Zn3FeTi4O12 (No. 146) / r²SCAN, at 0 K, by one route / spontaneous polarization Ps 118.6 μC/cm²
Bi6Mo2TeO18 (No. 1) / r²SCAN, at 0 K, by one route / spontaneous polarization Ps 60.2 μC/cm²
Bi2MnTiO6 (No. 1) / r²SCAN+U, at 0 K, by one route / spontaneous polarization Ps 153.2 μC/cm²
CaPbFeNbO6 (No. 146) / r²SCAN+U, at 0 K, by one route / spontaneous polarization Ps 37.7 μC/cm²